bare (111)-oriented aluminum surface, ordered monolayer of the carboxylic acid C13H10O2 (R-COOH → RCOO* + ½ H2, R = biphenyl-4-yl) by r²SCAN+rVV10 on rev-vdW-DF2 geometries (remark: not checked against measurements; a thicker slab binds a little more weakly; a small difference, which magnifies errors) -> reaction energy per added molecule (on going from 3.63 to 4.15 per nm², negative if favourable) -2.5 eV, reaction energy per added molecule (on going from 4.15 to 4.84 per nm², negative if favourable) -3.0 eV
clean NiAl(110) surface, surface Al atom (bonded to 6 Ni and 3 Al, and to Cl of the adsorbate; 0.1 Å above the adsorbate-free surface's top heavy atom) beside intact adsorbed WOCl4, adsorption density 1.08 nm⁻² by PBEsol ΔSCF on r²SCAN+rVV10 geometries (remark: its lab check passed, but had no case like this; partly dissociated, with a bond stretched by over 18%) -> core-level Al 2p3/2 binding-energy shift (relative to the substrate's own line) 0.43 eV
zirconium interstitial in amorphous Ru80P20, largest-void insertion with ionic relaxation, mean of the per-site values by RPBE on r²SCAN geometries (remark: the same calculation in r2SCAN missed its lab check; a learned potential made the glass; other atoms move most in some hops; single hops understate the barrier to diffusion) -> barrier of the easiest single hop 2.03 eV
InN (indium mononitride) (space group P6_3mc), wurtzite, (0001)[2-1-10] shear, all other stress components relaxed by r²SCAN -> strain energy (at 1.4% shear strain) 0.5 meV/atom, strain energy (at 3.5% shear strain) 3.0 meV/atom, strain energy (at 7% shear strain) 12.0 meV/atom, strain energy (at 10.5% shear strain) 26.6 meV/atom, strain energy (at 14% shear strain) 46.5 meV/atom, strain energy (at 17.5% shear strain) 71.0 meV/atom
Ir(111), with a quarter layer of O in fcc hollows (2×2), band of the antisymmetric Pt-C stretch of CH3 bonded to Pt (one mode per cell) at the reacting site after the step Pt(MeCp)Me3 → C9H15Pt* + H* (Pt(MeCp)Me3 dissociates at a C-H bond of the ring's methyl), computational cell 1.0 nm² in area by GGA-PBEsol (remark: not checked against measurements; the product may have lower forms) -> infrared intensity (per cell, field normal to the surface) 3.0 km/mol
gaseous GaCl2(NEt2), name: dichloro(diethylamido)gallium by G0W0@ωB97X-D3(BJ)//ωB97X-D3(BJ) -> binding energy of occupied level 1 (counted from the highest, with levels of like energy grouped) 8.9 eV
Al/Cu-terminated η2-CuAl(001) slab (axes b < c < a) with adsorbed atomic C, slab area 1.23 × 10⁻¹⁴ cm² per cell by rev-vdW-DF2 (remark: not checked against measurements; the surface itself rearranges; lies above a mixture of thinner and denser layers in rev-vdW-DF2) -> mean formation energy per adsorbate (2.4 per nm², against CH4(g) and H2(g)) 2.41 eV, mean formation energy per adsorbate (4.1 per nm², against CH4(g) and H2(g)) 2.41 eV, mean formation energy per adsorbate (6.5 per nm², against CH4(g) and H2(g)) 2.38 eV, mean formation energy per adsorbate (8.9 per nm², against CH4(g) and H2(g)) 2.42 eV
Mo (molybdenum) (space group Im-3m), suspended (111)-oriented film, 1.18 nm in thickness,, slab of 13 atomic layers, ordered H adlayer (5.8 atoms/nm²) on the top surface, 300 K, transport along [1-21] by RPBE on rescaled r²SCAN geometries (remark: not checked against measurements) -> ballistic conductance per width 7.28 G₀/nm, ballistic conductance per cross-sectional area 0.474 ×10¹⁵ S/m², ratio to the bulk's ballistic conductance per area 0.392, ratio to the bulk's conductivity (at the same constant relaxation time) 0.126, ratio to the clean film's ballistic conductance (along the same crystal direction) 0.948
monoclinic hafnium(IV) oxide, Al(Hf)–Y(Hf), charge state -1, total spin 1/2, approximate point group C1 by r²SCAN on HSE06 geometries (remark: this charge is never the stable one) -> net spin on all the Al atoms -0.01 electrons, net spin on all the Hf atoms -0.02 electrons, net spin on all the O atoms 1.02 electrons, net spin on all the Y atoms 0.01 electrons
HfB2 (space group P6/mmm), interstitial Pt by RPBE on r²SCAN geometries (remark: not checked against measurements; may not be converged with the cell's size; it pushes an atom of B off its site) -> solution energy (against bulk Pt) 7.73 eV
HfSiO4 (space group I41/amd), Sb on Hf's site, charge 0, spin 1/2, about D2d symmetry, nucleus: O with 1 Si at 1.62 Å and 2 Hf at 2.11 to 2.27 Å, 4.54 Å from the atom with the most spin, mean of 4 alike by HSE06 (remark: this charge is never the stable one) -> isotropic ¹⁷O hyperfine coupling a -7.05 MHz, axial ¹⁷O hyperfine coupling b (A∥ = a + 2b) -1.84 MHz, net spin on the atom (in its Voronoi cell) 0.010 electrons, net s spin on the atom (in its PAW sphere) 0.001 electrons, net p spin on the atom (in its PAW sphere) 0.008 electrons
4H-carborundum (space group P6_3mc), F(C)–Si(C), lowest-energy structure taken separately for each charge by HSE06 (remark: not checked against measurements) -> change in formation energy at a hydrostatic volume change of -1.5% (charge 0) 441 meV, change in formation energy at a hydrostatic volume change of +1.5% (charge 0) -438 meV, change in formation energy at -2% biaxial strain in the (001) plane (charge 0) 552 meV, change in formation energy at -1% strain under uniaxial stress along [100] in the most favourable orientation (charge 0) -20 meV, change in formation energy at +1% strain under uniaxial stress along [100] in the most favourable orientation (charge 0) -212 meV